{"formula": "amorphous InGaZnO4 of low density (4.75 g/cm³)", "case": "O atom (bonded to 2 Ga and 1 Zn; 2.82 Å from the defect) at an O vacancy holding one H (charge -1; as H on metal; the missing O was bonded to 2 In and 1 Ga; nearest metals Ga at 1.7 Å, In at 2.6 Å, Ga at 3.2 Å, Zn at 3.3 Å and In at 3.5 Å)", "xc": "LAK on r²SCAN geometries", "remark": "such values missed their lab check; a learned potential made the glass; it may ionize in a larger cell; metals trap two of the electrons, and in HSE06 such forms are almost never as stable as charge +1; the sign means little, as η is near 1", "quadrupole coupling C_Q of ¹⁷O [MHz]": -4.65}